Simulation summary

Task: estimate the r²SCAN result for an H at an O vacancy site in amorphous Ga Zn oxide with Ga and Zn in the atomic ratio 1:1 (charge: -1, H–Zn bonds: 1.62 Å and 1.73 Å, nearest O to H: 2.57 Å) (remark: a learned potential made the glass; this method's wavenumbers just missed their lab check).
Answer: top harmonic frequency among the H vibrations 1778 1/cm and QTAIM charge of H -0.44 e

Task: estimate the r²SCAN result for interstitial H in amorphous In-Ga-Zn oxide (In:Ga:Zn = 1:1:2) (charge -1, with H bonded to Zn at 1.69 Å, Zn at 1.72 Å, and 2.66 Å from the nearest O) (remark: a learned potential made the glass; this method's wavenumbers just missed their lab check).
Answer: top harmonic frequency among the H vibrations 1460 1/cm and QTAIM charge of H -0.46 e

Task: estimate the r²SCAN result for an O vacancy occupied by a single H atom in amorphous In-Ga-Zn-O (In:Ga:Zn = 1:3:6) (q = -1, d(H–Ga) = 1.56 Å, d_min(H···O) = 2.71 Å) (remark: a learned potential made the glass; this method's wavenumbers just missed their lab check).
Answer: top harmonic frequency among the H vibrations 1913 1/cm and QTAIM charge of H -0.40 e

Q: What does r²SCAN give for amorphous indium gallium zinc oxide (In:Ga:Zn = 1:4:1 in atomic ratio) with interstitial hydrogen (charge -1, with H bonded to Ga at 1.77 Å, In at 1.87 Å, Ga at 2.16 Å, and 2.33 Å from the nearest O) (remark: a learned potential made the glass; this method's wavenumbers just missed their lab check)?
A: The top harmonic frequency among the H vibrations is 1630 1/cm and the QTAIM charge of H is -0.50 e.

Task: estimate the r²SCAN result for interstitial H in amorphous In-Ga-Sn-Zn oxide (In:Ga:Sn:Zn = 2:1:1:2) (Zn–H–In bridge in charge state -1, Zn–H 1.69 Å, H–In 1.80 Å, min. H···O separation 2.28 Å) (remark: a learned potential made the glass; this method's wavenumbers just missed their lab check).
Answer: top harmonic frequency among the H vibrations 1745 1/cm and QTAIM charge of H -0.44 e

Task: estimate the r²SCAN result for an O vacancy occupied by a single H atom in amorphous In-Ga-Zn-O (In:Ga:Zn = 5:1:6) (q = -1, d(H–Zn) = 1.63, 1.65 Å, d(H–In) = 2.40 Å, nearest H···O = 2.45 Å) (remark: a learned potential made the glass; this method's wavenumbers just missed their lab check).
Answer: top harmonic frequency among the H vibrations 1645 1/cm and QTAIM charge of H -0.45 e

Q: What does r²SCAN give for low-density a-InGaZnO4 (5.53 g/cm³) with interstitial H (charge: -1, H–In bonds: 1.84 Å and 2.30 Å, nearest O to H: 2.63 Å) (remark: a learned potential made the glass; this method's wavenumbers just missed their lab check)?
A: The top harmonic frequency among the H vibrations is 1428 1/cm and the QTAIM charge of H is -0.46 e.

Task: estimate the r²SCAN result for an O vacancy occupied by a single H atom in amorphous In-Ga-Zn-O (In:Ga:Zn = 5:1:3) (charge: +1, H–In bonds: 1.86 Å and 1.96 Å, nearest O to H: 2.52 Å) (remark: a learned potential made the glass; this method's wavenumbers just missed their lab check).
Answer: top harmonic frequency among the H vibrations 1444 1/cm and QTAIM charge of H -0.42 e

Q: What does r²SCAN give for an O vacancy occupied by a single H atom in amorphous In-Ga-Zn-O (In:Ga:Zn = 1:2:1) (Zn–H–Ga bridge in charge state -1, Zn–H 1.61 Å, H–Ga 1.76 Å, min. H···O separation 2.53 Å) (remark: a learned potential made the glass; this method's wavenumbers just missed their lab check)?
A: The top harmonic frequency among the H vibrations is 1730 1/cm and the QTAIM charge of H is -0.44 e.

Task: estimate the r²SCAN result for an H at an O vacancy site in amorphous In Ga oxide with In and Ga in the atomic ratio 3:1 (charge: +1, H–In bonds: 1.88 Å and 2.07 Å, nearest O to H: 2.60 Å) (remark: a learned potential made the glass; this method's wavenumbers just missed their lab check).
Answer: top harmonic frequency among the H vibrations 1356 1/cm and QTAIM charge of H -0.48 e

Task: estimate the r²SCAN result for amorphous indium gallium zinc oxide (In:Ga:Zn = 4:2:3 in atomic ratio) with interstitial hydrogen (q = -1, d(H–In) = 1.82 Å, d_min(H···O) = 2.65 Å) (remark: a learned potential made the glass; this method's wavenumbers just missed their lab check).
Answer: top harmonic frequency among the H vibrations 1449 1/cm and QTAIM charge of H -0.45 e

Q: What does r²SCAN give for interstitial H in amorphous In-Ga-Zn oxide (In:Ga:Zn = 10:1:1) (charge -1, with H bonded to Zn at 1.64 Å, In at 1.91 Å, and 2.52 Å from the nearest O) (remark: a learned potential made the glass; this method's wavenumbers just missed their lab check)?
A: The top harmonic frequency among the H vibrations is 1698 1/cm and the QTAIM charge of H is -0.44 e.

Task: estimate the r²SCAN result for amorphous indium gallium zinc oxide (In:Ga:Zn = 3:1:1 in atomic ratio) with interstitial hydrogen (charge: -1, H–In bonds: 1.89 Å and 1.99 Å, nearest O to H: 2.38 Å) (remark: a learned potential made the glass; this method's wavenumbers just missed their lab check).
Answer: top harmonic frequency among the H vibrations 1293 1/cm and QTAIM charge of H -0.43 e

Q: What does r²SCAN give for H interstitial in amorphous In-Zn-O (In:Zn = 5:1) (q = -1, d(H–In) = 1.82 Å, d_min(H···O) = 2.59 Å) (remark: a learned potential made the glass; this method's wavenumbers just missed their lab check)?
A: The top harmonic frequency among the H vibrations is 1488 1/cm and the QTAIM charge of H is -0.46 e.

Q: What does r²SCAN give for an O vacancy occupied by a single H atom in amorphous In-Ga-Zn-O (In:Ga:Zn = 2:3:1) (Ga–H–In bridge in charge state +1, Ga–H 1.62 Å, H–In 2.25 Å, min. H···O separation 2.54 Å) (remark: a learned potential made the glass; this method's wavenumbers just missed their lab check)?
A: The top harmonic frequency among the H vibrations is 1695 1/cm and the QTAIM charge of H is -0.47 e.

Task: estimate the r²SCAN result for amorphous indium gallium zinc oxide (In:Ga:Zn = 2:1:2 in atomic ratio) with interstitial hydrogen (charge: -1, H–Ga bonds: 1.60 Å and 2.12 Å, nearest O to H: 2.48 Å) (remark: a learned potential made the glass; this method's wavenumbers just missed their lab check).
Answer: top harmonic frequency among the H vibrations 1760 1/cm and QTAIM charge of H -0.44 e